tetragonal NaGaGeSe4 in I-4 by PET-OMAD-S (machine-learned potential) => ΔE_f -0.57 eV/atom
monoclinic CdAsBr in P21/m by LDA => average DOS within approximately ±0.4 eV of the Fermi level 0.073 states/eV per atom